r2SCAN+rVV10 predicts that Ba(NH3)2(BH4)2 [Pnc2] has a theoretical least direct gap of 5.84 eV.
r2SCAN meta-GGA predicts that HfTaCo4 [F-43m] has a unscreened plasma energy of free electrons of 3.10 eV, a lowest plasmon of 18.50 eV, a plasmonic quality −ε1/ε2 at 633 nm of 0.04, a sunlight absorbed by an opaque piece of 37 %, a daylight through a 10 nm film of 16 % and a mean interband ε2 from 800 to 2500 nm of 53.
r2SCAN meta-GGA predicts that YCuGa3 [I-4m2] has an interband ε2 (3 eV) of 20 and an interband ε2 (5 eV) of 8.9.
r2SCAN meta-GGA predicts that FeIr7 [Fm-3m] has an elastic constant (C11) of 560 GPa, an elastic constant (C12) of 238 GPa and an elastic constant (C44) of 252 GPa.
r2SCAN+rVV10 shifted to the HSE06 gap predicts that K2NbBr2Cl4 [C2/m] has a refractive index at long wavelengths of 1.93, an electronic permittivity of 3.71, a refractive index at 589 nm of 1.74, a birefringence at long wavelengths of 0.077, a birefringence at 589 nm of 0.175 and an onset of direct absorption at 1 per μm of 1.61 eV.
r2SCAN meta-GGA gives IrAsO4 [I4_1md] a width of hyperbolic range of 0.06 eV and a mean interband ε2 from 800 to 2500 nm of 3.3.
r2SCAN meta-GGA gives Na3SbO(PO4)2 [P212121] an energy above hull of 0.0 meV/atom, a cohesive energy of 4.77 eV/atom, a density of 3.28 g/cm³ and a formation energy with spin-orbit coupling of -2.226 eV/atom.
r2SCAN meta-GGA predicts that Zr3Sn2 [P4/mbm] has a states at the Fermi level per eV per atom of its element (Zr 4d) of 1.11, a states at the Fermi level per eV per atom of its element (Sn 5s) of 0.008 and a states at the Fermi level per eV per atom of its element (Sn 5p) of 0.14.
r2SCAN+rVV10 gives CsSmMnSe3 [Cmcm] a bulk over shear modulus of 1.56, a longitudinal sound speed of 3.12 km/s, a transverse sound speed of 1.83 km/s, a mean sound speed of 2.03 km/s, a Debye temperature of 192 K and a minimum lattice thermal conductivity of 0.38 W/(m K).
r2SCAN+rVV10 predicts that Ba2CaLaS4 [P2/m] has a volume of 27.9 Å³/atom.
r2SCAN+rVV10 predicts that Au3In2Bi2 [C2/m] has an electrons per atom (filled shells, Bi 6s) of 1.9, a band centre from the Fermi level (filled shells, Bi 6s) of -10.99 eV, an electrons per atom (filled shells, Bi 6p) of 3.1 and a band centre from the Fermi level (filled shells, Bi 6p) of -3.19 eV.
r2SCAN meta-GGA predicts that Y2Zr3Zn2 [R3m] has an elastic constant (C11) of 138 GPa, an elastic constant (C12) of 54.9 GPa, an elastic constant (C13) of 40.1 GPa, an elastic constant (C33) of 141 GPa, an elastic constant (C44) of 35.6 GPa and an elastic constant (C14) of 11.1 GPa.
r2SCAN meta-GGA predicts that ScRhCu4 [F-43m] has a states at the Fermi level per eV per atom of its element (Sc 3d) of 1.11, a states at the Fermi level per eV per atom of its element (Rh 4d) of 0.69 and a states at the Fermi level per eV per atom of its element (Cu 3d) of 0.15.
r2SCAN+rVV10 gives Ba2Sr4As3F2 [I4/mmm] a nearest neighbours (Sr–F) of 2.51 Å, a nearest neighbours (Ba–F) of 2.76 Å, a nearest neighbours (Sr–As) of 3.17 Å and a nearest neighbours (Ba–As) of 3.31 Å.
r2SCAN+U predicts that Ac3Be2CrO8 [P-3m1] has a volume of 12.4 Å³/atom.
r2SCAN meta-GGA gives Rh6Ga5Ge [Cmmm] an absorption of a small sphere in water (400 to 700 nm) of 16 μm²/μm³ and an absorption of a small sphere in water (700 to 1350 nm) of 6.5 μm²/μm³.
r2SCAN+rVV10 gives Rb2HgBr3Cl [Immm] an electrons per atom (filled shells, Cl 3p) of 5.7 and a band centre from the valence band top (filled shells, Cl 3p) of -2.13 eV.
r2SCAN meta-GGA predicts that CaFeAl4 [Pmma] has a plasma frequency of 2.50 eV, a rms Fermi velocity of 3.88 ×10⁵ m/s, a resistivity times mean free path of 32.5 ×10⁻¹⁶ Ω m², a lowest plasma frequency of 1.51 eV, a highest plasma frequency of 3.39 eV and a resistivity times mean free path along best axis of 16.9 ×10⁻¹⁶ Ω m².
r2SCAN meta-GGA gives Ba2Cu2ThS5 [C2/m] an elastic constant (C11) of 77.0 GPa, an elastic constant (C12) of 37.8 GPa, an elastic constant (C13) of 40.4 GPa, an elastic constant (C22) of 114 GPa, an elastic constant (C23) of 22.6 GPa and an elastic constant (C33) of 89.7 GPa.
r2SCAN meta-GGA predicts that Ag4TeSe5 [I4/m] has a colour CIELAB (L*) of 81, a colour CIELAB (a*) of -2, a colour CIELAB (b*) of 6 and a colour CIELAB (C*) of 6.
r2SCAN+rVV10 gives Sr6PoSe5 [C2/m] a volume of 31.9 Å³/atom.
r2SCAN meta-GGA gives TaNi15Zn4 [P4/mmm] a magnetisation of 0.27 T and a spin polarisation at Fermi level of -60 %.
r2SCAN meta-GGA gives Ti2CrB2 [P4/mbm] a log moment slope with log volume of 2.92 and a hydrostatic bulk modulus of 207 GPa.
r2SCAN meta-GGA predicts that V3Fe [P4/mmm] has a magnetisation of 0.040 T and a spin polarisation at Fermi level of 23 %.
r2SCAN+rVV10 gives C2H6NO4RbS2 [P2_1/c] a field gradient Vzz (Rb) of 1.84 ×10²¹ V/m², a field gradient's asymmetry (Rb) of 0.39, a quadrupole coupling size (Rb) of 5.95 MHz, a highest NQR line (Rb) of 3.05 MHz, a field gradient Vzz (N) of 8.48 ×10²¹ V/m² and a field gradient's asymmetry (N) of 0.74.
r2SCAN meta-GGA predicts that NaPu(SO4)2 [I-4] has an effective density of valence states at 300 K of 1.2e+21 per cm³, a distance to the next valence band of its spin of 0.18 eV and a distance to the valence top of the other spin of 2.37 eV.
r2SCAN meta-GGA predicts that HfMoCr4 [F-43m] has an electrons per atom (filled shells, Hf 5d) of 3.0, a band centre from the Fermi level (filled shells, Hf 5d) of -2.44 eV, an electrons per atom (filled shells, Mo 4d) of 5.2, a band centre from the Fermi level (filled shells, Mo 4d) of -2.48 eV, an electrons per atom (filled shells, Cr 3d) of 5.2 and a band centre from the Fermi level (filled shells, Cr 3d) of -2.14 eV.
r2SCAN+rVV10 predicts that RbAg2ReBr8 [P-1] has a states at Fermi level with spin-orbit coupling of 0.26 per eV per atom.
r2SCAN+U+rVV10 predicts that nickel trifluoride [P2/m] has an energy above hull of 202 meV/atom and a density of 3.64 g/cm³.
r2SCAN meta-GGA predicts that FeIr5 [P2/m] has a states at the Fermi level of 0.77 per eV per atom.
r2SCAN+rVV10 gives CaEuTe2 [R-3m] a sunlight absorbed by an opaque piece of 78 %, a daylight through a 10 nm film of 81 %, a width of hyperbolic range of 0.00 eV and a mean interband ε2 from 800 to 2500 nm of 2.1.
r2SCAN+U predicts that La2FeAlO6 [R-3] has a largest spin moment within a sphere of 4.00 μB.